DFT results

r2SCAN run on Ba2GaGe2 in No. 63 finished: crystallographic density Dx = 5.44 g/cm3, atomization energy per atom = 3.58 eV atom⁻¹, total DOS at the Fermi energy = 0.597 per eV per atom
r2SCAN run on Ba2OsC2 in No. 176 finished: crystallographic density Dx = 6.71 g/cm3, energy relative to the most stable decomposition products = 128 meV/atom, atomization energy per atom = 5.45 eV atom⁻¹, total DOS at the Fermi energy = 0.27 per eV per atom
r2SCAN run on CsRbZnSn in No. 40 finished: crystallographic density Dx = 3.98 g/cm3, energy relative to the most stable decomposition products = 5 meV/atom, atomization energy per atom = 1.77 eV atom⁻¹
r2SCAN run on NaNbO3 in No. 194 finished: crystallographic density Dx = 3.95 g/cm3, energy relative to the most stable decomposition products = 528 meV/atom, atomization energy per atom = 5.42 eV atom⁻¹, total DOS at the Fermi energy = 0.12 per eV per atom; vs measured: NaNbO3 (orthorhombic, Pbcm): density = 4.55 g/cm³
r2SCAN run on Zn3InSi in P-1 finished: crystallographic density Dx = 5.98 g/cm3, energy relative to the most stable decomposition products = 53 meV/atom, atomization energy per atom = 2.25 eV atom⁻¹, total DOS at the Fermi energy = 0.15 per eV per atom
r2SCAN+U run on Zn2FeScO5 in No. 194 finished: crystallographic density Dx = 4.98 g/cm3, energy relative to the most stable decomposition products = 35 meV/atom
r2SCAN run on LiCu5Al6Te12 in No. 17 finished: crystallographic density Dx = 5.03 g/cm3, energy relative to the most stable decomposition products = 3 meV/atom, atomization energy per atom = 3.40 eV atom⁻¹
r2SCAN run on CrMn4B3 in No. 140 finished: crystallographic density Dx = 6.79 g/cm3, energy relative to the most stable decomposition products = 62 meV/atom, atomization energy per atom = 4.66 eV atom⁻¹, total DOS at the Fermi energy = 0.52 per eV per atom
r2SCAN run on Li4NbV2Mo5N12 in No. 150 finished: crystallographic density Dx = 6.52 g/cm3, energy relative to the most stable decomposition products = 17 meV/atom, atomization energy per atom = 5.45 eV atom⁻¹, total DOS at the Fermi energy = 0.15 per eV per atom
r2SCAN+rVV10 run on ScHf3(CN2)3N3 in P21 finished: crystallographic density Dx = 5.89 g/cm3, atomization energy per atom = 6.79 eV atom⁻¹
r2SCAN+rVV10 run on Si2CO6 in No. 46 finished: crystallographic density Dx = 2.46 g/cm3, energy relative to the most stable decomposition products = 14 meV/atom, atomization energy per atom = 6.31 eV atom⁻¹
r2SCAN+U run on CaNiIn2O5 in C2/m finished: crystallographic density Dx = 6.33 g/cm3, energy relative to the most stable decomposition products = 32 meV/atom
r2SCAN+U run on CoNbF6 in No. 139 finished: crystallographic density Dx = 4.09 g/cm3, energy relative to the most stable decomposition products = 114 meV/atom
r2SCAN+rVV10 run on SnTaO4 in No. 15 finished: crystallographic density Dx = 8.06 g/cm3, energy relative to the most stable decomposition products = 73 meV/atom, atomization energy per atom = 6.38 eV atom⁻¹
r2SCAN run on ScW2N5 in No. 147 finished: crystallographic density Dx = 6.65 g/cm3, energy relative to the most stable decomposition products = 85 meV/atom, atomization energy per atom = 6.30 eV atom⁻¹, total DOS at the Fermi energy = 0.22 per eV per atom
r2SCAN run on Y6Co3Ni in No. 31 finished: crystallographic density Dx = 5.52 g/cm3, energy relative to the most stable decomposition products = 59 meV/atom, atomization energy per atom = 4.45 eV atom⁻¹, total DOS at the Fermi energy = 0.80 per eV per atom
r2SCAN run on Sm2Au9Al14 in No. 139 finished: crystallographic density Dx = 8.68 g/cm3, energy relative to the most stable decomposition products = 3 meV/atom, total DOS at the Fermi energy = 0.35 per eV per atom
r2SCAN+rVV10 run on Al3Si4Sb3 in No. 4 finished: crystallographic density Dx = 3.57 g/cm3, energy relative to the most stable decomposition products = 49 meV/atom, atomization energy per atom = 3.98 eV atom⁻¹
r2SCAN+rVV10 run on Y2Cu3As4 in I4/mmm finished: crystallographic density Dx = 6.58 g/cm3, energy relative to the most stable decomposition products = 333 meV/atom, atomization energy per atom = 4.22 eV atom⁻¹, total DOS at the Fermi energy = 0.29 per eV per atom
r2SCAN run on NaMoRe2O6 in No. 2 finished: crystallographic density Dx = 8.45 g/cm3, energy relative to the most stable decomposition products = 184 meV/atom, atomization energy per atom = 5.54 eV atom⁻¹, total DOS at the Fermi energy = 0.14 per eV per atom
r2SCAN run on Ti4CrMnInAl in No. 123 finished: crystallographic density Dx = 5.88 g/cm3, energy relative to the most stable decomposition products = 71 meV/atom, atomization energy per atom = 4.13 eV atom⁻¹, total DOS at the Fermi energy = 0.46 per eV per atom
r2SCAN+rVV10 run on alpha-GeTe in R3m, no spin finished: crystallographic density Dx = 6.12 g/cm3, atomization energy per atom = 3.33 eV atom⁻¹; vs measured: GeTe (R3m): density = 6.14 g/cm³, cohesive energy = 589 kJ/mol (heats of formation)
r2SCAN run on CsRb2Ag3Bi2 in No. 166 finished: crystallographic density Dx = 6.05 g/cm3, energy relative to the most stable decomposition products = -11 meV/atom, atomization energy per atom = 2.26 eV atom⁻¹
r2SCAN+rVV10 run on TiO(NO3)2 in No. 62 finished: crystallographic density Dx = 2.69 g/cm3, energy relative to the most stable decomposition products = 19 meV/atom, atomization energy per atom = 4.62 eV atom⁻¹
r2SCAN run on InTiO in No. 36 finished: crystallographic density Dx = 6.38 g/cm3, atomization energy per atom = 5.13 eV atom⁻¹, total DOS at the Fermi energy = 0.22 per eV per atom
r2SCAN+rVV10 run on CdAl2GeAs4 in No. 121 finished: crystallographic density Dx = 4.72 g/cm3, energy relative to the most stable decomposition products = 8 meV/atom, atomization energy per atom = 3.50 eV atom⁻¹
r2SCAN+U run on GaVO3 in No. 2 finished: crystallographic density Dx = 5.15 g/cm3
r2SCAN+rVV10 run on InGe2Sb in No. 122 finished: crystallographic density Dx = 5.49 g/cm3, energy relative to the most stable decomposition products = 177 meV/atom, atomization energy per atom = 3.31 eV atom⁻¹, total DOS at the Fermi energy = 0.01 per eV per atom
r2SCAN+rVV10 run on Ca2Bi2(PO4)3Cl in P1 finished: crystallographic density Dx = 4.84 g/cm3, energy relative to the most stable decomposition products = 46 meV/atom, atomization energy per atom = 5.30 eV atom⁻¹
PBEsol run on FrK2As in Fm-3m finished: crystallographic density Dx = 4.37 g/cm3, energy relative to the most stable decomposition products = 38 meV/atom
r2SCAN+rVV10 run on HfRuTaO7 in No. 9 finished: crystallographic density Dx = 8.16 g/cm3, atomization energy per atom = 6.75 eV atom⁻¹
r2SCAN run on Co6Ni4Pd3Cu11 in No. 10 finished: crystallographic density Dx = 9.58 g/cm3, energy relative to the most stable decomposition products = 62 meV/atom, atomization energy per atom = 4.25 eV atom⁻¹, total DOS at the Fermi energy = 0.63 per eV per atom